DFT results

- substitutional Cl on the O site in amorphous In-Ga-O (In:Ga = 3:1), on a fourfold-coordinated O site with Ga (1.89, 1.98 Å) and In (2.15, 2.45 Å) neighbors in the defect-free host: HSE06 (remark: a learned potential made the glass; not checked against measurements; one site in one model; includes a lasting rearrangement of the glass) incorporation energy of ½Cl₂ into the O vacancy (initial charge 0, final charge +1, Fermi energy at the CBM, negative if exothermic) -2.11 eV, incorporation energy of ½Cl₂ into the O vacancy (initial charge +2, final charge +1, Fermi energy at the CBM, negative if exothermic) -0.47 eV
- RuAl(110) with a terrace F coverage of 1.0 nm⁻², etch step *RuF4 + *F → RuF5(g) (the Ru is an adatom, and takes F from the terrace), surface area of 1.00 nm² per cell: r2SCAN+rVV10 (remark: not checked against measurements; its electronic state is in doubt; r2SCAN+rVV10's magnetism here may be an artefact) reaction energy to the adsorbed product in its lowest form found 1.12 eV